Simulation summary

Task: estimate the MGGAC result for the neutral point defect Tl(Cr) in BaCr2O8Tl2 in No. 166 (26-atom cell) (remark: doubtful).
Answer: net magnetic moment of the simulation cell (spin only) 0.125 μ_B and maximum atom-resolved spin moment 0.039 μ_B

Task: estimate the DFT-r2SCAN result for the neutral point defect Ga(Sb) (4-fold site) in Ba2GaPd4Sb3 in No. 115 (30-atom cell).
Answer: average outward movement of the atoms coordinating the defect site -0.110 Å and largest displacement magnitude among host-lattice atoms 0.111 Å

Q: What does BEEF-vdW give for the point defect Ga(Ge) in dinickel germanide (Ni2Ge) in No. 194 (1 in 12)?
A: The density of states within about 0.4 eV of the Fermi energy is 0.605 states/eV per atom.

Task: estimate the DFT-HSE06 result for the point defect Sn(In) (site 5 of 5) in AlAs6In5 in No. 6 (1 in 10) (remark: doubtful: it includes the strain energy of another functional's geometry).
Answer: substitution energy 1.29 eV